amorphous In-Ga-Zn oxide (In:Ga:Zn = 1:2:1), O atom (bonded to 2 In, 1 Ga and 1 Zn; 3.49 Å from the defect) at interstitial H (charge -1; as a hydroxyl; nearest metals In at 2.5 Å, Zn at 2.6 Å, In at 2.7 Å, In at 2.7 Å and Zn at 2.8 Å) | r2SCAN meta-GGA (remark: such values missed their lab check; a learned potential made the glass; it may ionize in a larger cell; metals trap two of the electrons, and in HSE06 such forms are almost never as stable as charge +1; includes a lasting rearrangement of the glass; the sign means little, as η is near 1) | electric quadrupole coupling constant C_Q of the O-17 nucleus 2.62 MHz | EFG tensor asymmetry 0.99
amorphous In-Zn oxide (In:Zn = 1:2), O atom (bonded to 3 In; 3.24 Å from the defect) at an O vacancy holding one H (charge +1; as H on metal; the missing O was bonded to 2 In and 2 Zn; nearest metals Zn at 1.9 Å, In at 2.3 Å, Zn at 2.6 Å, In at 2.7 Å and Zn at 3.1 Å) | HSE06 on r²SCAN geometries (remark: such values missed their lab check; a learned potential made the glass) | electric quadrupole coupling constant C_Q of the O-17 nucleus 4.57 MHz
amorphous indium-gallium oxide (2:1 In:Ga), O atom (bonded to 3 In and 1 Ga; 3.58 Å from the defect) at interstitial H (charge -1; as a hydroxyl; nearest metals Ga at 2.5 Å, In at 2.6 Å, In at 2.7 Å, Ga at 2.8 Å and In at 3.5 Å) | LAK on r²SCAN geometries (remark: such values missed their lab check; a learned potential made the glass; it may ionize in a larger cell; metals trap two of the electrons, and in HSE06 such forms are almost never as stable as charge +1) | electric quadrupole coupling constant C_Q of the O-17 nucleus 3.39 MHz
amorphous In-Ga-Zn-O (In:Ga:Zn = 1:4:1), O atom (bonded to 2 Ga and 1 Zn at 1.83 to 2.03 Å), undefected host, quenched structure no. 7 | LAK on r²SCAN geometries (remark: such values missed their lab check; a learned potential made the glass) | electric quadrupole coupling constant C_Q of the O-17 nucleus 4.65 MHz
amorphous In-Ga-Zn-O (In:Ga:Zn = 2:3:1), O atom (bonded to 1 In and 2 Ga; 3.51 Å from the defect) at an O vacancy (charge 0; the missing O was bonded to 1 In and 2 Ga; nearest metals Ga at 1.7 Å, Ga at 1.8 Å, In at 2.6 Å, In at 3.2 Å and Zn at 3.5 Å) | HSE06 on r²SCAN geometries (remark: such values missed their lab check; a learned potential made the glass) | electric quadrupole coupling constant C_Q of the O-17 nucleus 4.92 MHz
amorphous indium-zinc oxide (2:1 In:Zn), O atom (bonded to 2 In and 2 Zn; 3.34 Å from the defect) at interstitial H (charge -1; as H on metal; nearest metals Zn at 1.7 Å, In at 1.9 Å, Zn at 2.8 Å, Zn at 3.0 Å and Zn at 3.4 Å) | HSE06 on r²SCAN geometries (remark: such values missed their lab check; a learned potential made the glass; usually not the lowest form at this charge; includes a lasting rearrangement of the glass) | electric quadrupole coupling constant C_Q of the O-17 nucleus 4.96 MHz
amorphous In-Ga-Zn oxide (In:Ga:Zn = 3:1:1), O atom (bonded to 2 In and 2 Ga; to 2 In and 1 Ga without the defect; 3.44 Å from the defect) at an O vacancy with one H 3.9 Å away (charge -1; as H on metal; the missing O was bonded to 2 In and 1 Zn; the metals nearest to the vacant site are Ga at 1.1 Å, Zn at 1.8 Å, Zn at 2.0 Å, In at 3.3 Å and Zn at 3.4 Å) | r2SCAN meta-GGA (remark: such values missed their lab check; a learned potential made the glass; it may ionize in a larger cell; metals trap two of the electrons, and in HSE06 such forms are almost never as stable as charge +1) | electric quadrupole coupling constant C_Q of the O-17 nucleus 2.43 MHz | EFG tensor asymmetry 0.86
a-Ga2O3, O atom (bonded to 3 Ga; 3.81 Å from the defect) at an O vacancy holding two H (charge +2; as one H on metal and a hydroxyl; the missing O was bonded to 3 Ga; nearest metals Ga at 1.8 Å, Ga at 1.9 Å, Ga at 2.3 Å, Ga at 3.0 Å and Ga at 3.7 Å) | LAK on r²SCAN geometries (remark: such values missed their lab check; a learned potential made the glass) | electric quadrupole coupling constant C_Q of the O-17 nucleus 6.03 MHz